{"compound": "paramontroseite VO₂", "method": "DFT-PBEsol", "E_f [eV per atom]": -2.38, "lab value": "VO2 (alpha, monoclinic, P21/c): formation enthalpy = -717.6 kJ/mol (298 K)"}
{"compound": "Cu₅In", "space_group": "Cmmm", "method": "DFT-HSE06", "remark": "doubtful: it includes the strain energy of another functional's geometry", "E_f [eV per atom]": -0.01}
{"compound": "Ba₂IrBiO₆", "space_group": "P1̄", "method": "DFT-r2SCAN", "remark": "doubtful", "E_f [eV per atom]": -1.90}
{"compound": "Hf2VN2", "space_group": "C2/m", "method": "SCAN", "remark": "doubtful: it includes the strain energy of another functional's geometry", "E_f [eV per atom]": -1.56}
{"compound": "Y₄BSe₃", "space_group": "Cmmm", "method": "DFT-HSE06", "E_f [eV per atom]": -1.68}
{"compound": "MgSc₂SnO₆", "space_group": "P3̄m1", "method": "DFT (LDA)", "remark": "doubtful: it includes the strain energy of another functional's geometry", "E_f [eV per atom]": -2.85}
{"compound": "Ta₅Nb₄Pt", "space_group": "P4/mmm", "method": "DFT-PBEsol", "E_f [eV per atom]": -0.14}
{"compound": "In2Ga3Sb5", "space_group": "I-4m2", "method": "PET-MAD-S 1.6 (machine-learned potential)", "E_f [eV per atom]": -0.22}
{"compound": "Co₂AgCu₂", "space_group": "P3m1", "method": "MACE-MPA-0 (machine-learned potential)", "E_f [eV per atom]": 0.17}
{"compound": "Sr₃Ag₉Zn₂", "space_group": "Immm", "method": "PET-OMAD-S (machine-learned potential)", "E_f [eV per atom]": -0.17}
{"compound": "TaW₂SnS₈", "space_group": "Cm", "method": "r²SCAN+D3(BJ)", "E_f [eV per atom]": -0.81}
{"compound": "Ca2Ga2O5", "space_group": "Ima2", "method": "MACE-MPA-0+D3(BJ) (machine-learned potential)", "E_f [eV per atom]": -2.64}
{"compound": "HfVSnS₆", "space_group": "Cm", "method": "rVV10", "E_f [eV per atom]": -0.99}
{"compound": "YSc₂Hf₃C₅N", "space_group": "P1", "method": "DFT-PBEsol", "E_f [eV per atom]": -0.87}
{"compound": "AgAuB₂O₄", "space_group": "C2", "method": "MACE-MPA-0+D3(BJ) (machine-learned potential)", "E_f [eV per atom]": -1.47}
{"compound": "Ta5Re6Si", "space_group": "Cmmm", "method": "N12", "E_f [eV per atom]": -0.35}
{"compound": "FeCo₃Ni₈", "space_group": "P3̄1m", "method": "DFT-PBEsol", "E_f [eV per atom]": -0.02}
{"compound": "Pb₂Si₄CGe₅", "space_group": "R3", "method": "DFT-HSE06", "remark": "doubtful: it includes the strain energy of another functional's geometry", "E_f [eV per atom]": 0.37}
{"compound": "HfTa2Te6", "space_group": "C2/m", "system": "sheet, 1 layer", "method": "r²SCAN+D3(BJ)", "E_f [eV per atom]": -0.46}
{"compound": "Pd5Ag2Cu2Sn3", "space_group": "Imm2", "method": "DFT-PBEsol", "E_f [eV per atom]": -0.30}
{"compound": "Pt₄Cu₂InGa", "space_group": "I4/mmm", "method": "DFT-r2SCAN", "E_f [eV per atom]": -0.45}
{"compound": "Mn₂AlGaGe₂", "space_group": "Imma", "method": "DFT (LDA)", "E_f [eV per atom]": -0.17}
{"compound": "Ni₃Ag₆InSb", "space_group": "Cm", "method": "PET-OMat-S (machine-learned potential)", "E_f [eV per atom]": 0.11}
{"compound": "Sn₂TiO₄", "space_group": "P4₂/mbc", "method": "DFT-PBEsol", "E_f [eV per atom]": -2.13}
{"compound": "Ru₂PtGa₃", "space_group": "Cmmm", "method": "DFT-PBEsol", "E_f [eV per atom]": -0.47}
{"compound": "Hf₄GeC₂Bi", "space_group": "P6̄m2", "method": "PET-OMAD-S (machine-learned potential)", "E_f [eV per atom]": -0.79}
{"compound": "Ti₄In₅AgAl₆", "space_group": "Fmmm", "method": "DFT-PBEsol", "E_f [eV per atom]": -0.21}
{"compound": "Zr₄TiIn₃", "space_group": "I4/mmm", "method": "DFT (LDA)", "remark": "doubtful: it includes the strain energy of another functional's geometry", "E_f [eV per atom]": -0.31}
{"compound": "HfSn₂SiO₈", "space_group": "Immm", "method": "DFT-PBEsol", "E_f [eV per atom]": -2.34}
{"compound": "Ru₂ZnO₆", "space_group": "P4₂/mnm", "method": "TM", "remark": "doubtful: it includes the strain energy of another functional's geometry", "E_f [eV per atom]": -1.05}
{"compound": "Cs₂PtF₄BrCl", "space_group": "I4mm", "method": "DFT-HSE06", "E_f [eV per atom]": -1.93}
{"compound": "Cu2SnS3", "space_group": "Cmc21", "method": "DFT-r2SCAN", "E_f [eV per atom]": -0.42, "lab value": "Cu2SnS3 (phase not stated): formation enthalpy = -242.6 kJ/mol (298 K, EMF)"}